DFT results

Within r2SCAN with HSE06 band edges, a N self-interstitial (N(i)) in c-boron nitride is found to have a number of unpaired electrons in the +1 charge state of 0.00, a number of unpaired electrons in the 0 charge state of 1 and a number of unpaired electrons in the -1 charge state of 0.00.
Within r2SCAN meta-GGA, the (10-10) surface of SrBPO5 in P3121 (ending in O (out of SrPO) over O, SrP (out of SrPO) and O, from the bulk band edges) is found to have an electron affinity of 1.10 eV.
Within r2SCAN meta-GGA, the (011) face of yttrium hydroxysulfate in P21/c, no. 14 (terminated by O (out of SO) over O (out of YO), half a layer of H, Y (out of YO), 2 O, S (out of SO) and 2 O, from the bulk band edges) is found to have an ionization potential (IP) of 7.63 eV.
The (10-1) surface of SrMgP3O2N5 in P21/c (ending in P over 2 N, O, SrMgN, P2O, 2 N, 2 N, P2O, SrMgN, O, 2 N, P, P, 2 N, O, SrMgN and P2O) was studied in r2SCAN meta-GGA, where its position of filled surface states above the valence band edge equals 0.80 eV, its E_CBM − ESS (lowest unoccupied surface state) equals 1.48 eV and its azimuthally averaged tensile surface stress equals -1.0 N/m.
Within HSE06 hybrid DFT, the (116) face of CuIn2PS2 in I-4m2, no. 119 (terminated by InS over CuP, from the bulk band edges) is found to have an ionization potential (IP) of 5.49 eV.
Within r2SCAN+U, Ba2NiF6 in I4/mmm, no. 139 is found to have a dNN(Ni–F) of 1.94 angstrom and a dNN(Ba–F) of 2.60 angstrom.
Within r2SCAN meta-GGA, the (110) face of silver orthosilicate in P42/n, no. 86 (terminated by Ag over O) is found to have a γ_surf of 0.66 J/m^2.
Within r2SCAN meta-GGA, a neutral O vacancy in La2CuO4 in Cmce (site 8e at 0.25 0.49 0.25, O-rich) is found to have an energy of formation of 3.22 eV.
Within r2SCAN with HSE06 band edges, a Ti vacancy (V(Ti)) in ordered Hf0.875Ti0.125O2 in P1, no. 1 is found to have a photoluminescence linewidth at 300 K for recombination of a conduction-band electron with the defect in charge state -3 of 0.76 eV.
Within r2SCAN meta-GGA, a neutral Ta vacancy (V(Ta)) in tantalum arsenide in I41md, no. 109 (Ta-rich regime) is found to have an energy of formation of 3.12 eV.
Within r2SCAN+rVV10, AgCuI2Br6 in P-1 is found to have a monolayer electron affinity of 6.34 eV, a net magnetic moment of the monolayer of 0.00 μB per formula unit, a layer thickness between outermost atomic planes of 5.29 angstrom, a bulk interlayer spacing of 5.38 angstrom and a shortest distance between atoms in adjacent layers of 3.24 angstrom.
The (0001) face of LiTaO2 in P63/mmc, no. 194 (terminated by half a layer of Li over O) was studied in r2SCAN meta-GGA (remark: The ionisation energy lies outside the usual range, so it may be wrong), where its vertical relaxation of surface lithium (negative towards the centre of the slab) equals -0.39 angstrom.